Computed values

crystal, system, functional, remark, result
a-InGaZnO4 cooled at a rate of 270 × 10¹² K/s, "In atom (bonded to 5 O at 2.09 to 2.20 Å), defect-free, melt-quenched sample 3", DFT-r2SCAN, "such values missed their lab check, which had only other elements; a learned potential made the glass; the sign means little, as η is near 1", ¹¹⁵In quadrupolar coupling constant C_Q 207 MHz; η (EFG) 0.96
SiMe3Cl adsorbed on bare AlN(10-10), "coverage 1.08 per nm², reacted: split into SiC3H9 (on Al and N) and Cl (on Al), 1 Si-Cl bond opened", RPBE-D3//r2SCAN+rVV10, not checked against measurements; other products may be lower, adsorption energy of the reacted state relative to the gas-phase molecule (negative if exothermic) -2.68 eV
"NH2/NH-terminated β-Si3N4(10-10) (4.5 NH2/nm², 4.5 NH/nm²)", "etch step (*N)3Si(NH2) + HF(g) → (*N)3SiF + NH3(g) (HF replacing NH2, with a neighbouring group of the surface as the proton's relay), cell area 1.32 nm²", r2SCAN+rVV10, -, "change in supercell dipole along the outward surface normal, from the pre-reaction surface to the post-reaction surface free of gaseous products -0.15 e Å"
5-layer stack of MoS2 in AbA BaB AcA CaC AcA stacking, "stacking sequence read from the bottom up, capital letters denote anions", optB86b-vdW, not checked against measurements, out-of-plane distance between the interfacial atomic planes of layers 1 and 2 from the bottom 3.058 Å; out-of-plane distance between the interfacial atomic planes of layers 2 and 3 from the bottom 3.047 Å; out-of-plane distance between the interfacial atomic planes of layers 3 and 4 from the bottom 3.058 Å; out-of-plane distance between the interfacial atomic planes of layers 4 and 5 from the bottom 3.058 Å